Simulation summary

Task: estimate the r²SCAN with HSE06 band edges result for hafnium replacing tantalum ($\mathrm{Hf_{Ta}}$) in LiNbO3-type TaLiO$_{3}$ (under the most favourable growth conditions for the dopant, Δμ_Hf = -9.21 eV and Δμ_Ta = -8.51 eV relative to the elemental phases) (remark: not checked against measurements).
Answer: formation energy in the +1 charge state with the Fermi level at the valence band maximum 1.10 eV

Q: What does HSE06 on r²SCAN geometries give for a Zn atom (bonded to 5 O; 3.39 Å from the defect) at an O vacancy (charge +2; the missing O was bonded to 4 Zn; nearest metals Zn at 2.3 Å, Zn at 2.4 Å, Zn at 2.4 Å, Zn at 3.3 Å and Zn at 3.4 Å) in non-crystalline InGaZnO$_{4}$ (remark: such values missed their lab check; a learned potential made the glass; the sign means little, as η is near 1)?
A: The ⁶⁷Zn NMR quadrupolar coupling parameter C_Q is -13.7 MHz.

Q: What does HSE06+D3(BJ)//r²SCAN+rVV10 give for a 2-atom Zn cluster on bare GaN(10-10) (lowest form found, unreacted with the surface) (remark: the same calculation in r2SCAN+rVV10 missed its lab check)?
A: The energy per atom to break the cluster up completely into isolated adatoms on the surface is -0.05 eV, the ΔE for detaching one adatom to infinite separation on the surface is -0.09 eV and the per-atom atomisation energy of the adsorbed cluster into gas-phase atoms, leaving the clean slab is 1.05 eV.

Q: What does r²SCAN+rVV10 give for layered hexagonal AlN (layers constrained to be planar) doped with 12.5% Ca on the cation sublattice and charge-compensated by 4.17% vacancies on the N sublattice (unstressed, disorder represented by a single Al$_{42}$Ca$_{6}$N$_{46}$ quasirandom cell)?
A: The effective coordination number of aluminum is 4.3, the mean interatomic distance from Al to its bonded neighbors is 1.943 Å, the effective coordination number of calcium is 3.9, the mean interatomic distance from Ca to its bonded neighbors is 2.213 Å, the effective coordination number of nitrogen is 4.2 and the mean interatomic distance from N to its bonded neighbors is 1.953 Å.